First-principles data

| crystal | case | method | remark | final-state (screening) contribution to the O 1s binding energy shift from the substrate line [eV] |
|---|---|---|---|---|
| ZnO(0001) (wurtzite, hydroxylated, 5.6 bridging OH/nm²) | surface O atom (bonded to 3 Zn, and to In of the adsorbate; 0.1 Å below the adsorbate-free surface's top heavy atom) beside the adsorbed product of the step O-H* + In(acac)3 → O-In(acac)2* + Hacac, coverage 0.92 per nm² | r2SCAN ΔSCF on r2SCAN+rVV10 geometries | its lab check passed, but had no case like this; the slab has an unscreened polarization field; the product may have lower forms | -0.05 |